Calculated properties

CsZnTlF4 (space group I4mm) by PBEsol (remark: without LO-TO splitting) -> maximum zone-center phonon frequency (no LO-TO splitting) 391 cm-1
MgSe4SiTl2 (space group #121) by LDA -> volume 24.5 Å³ per atom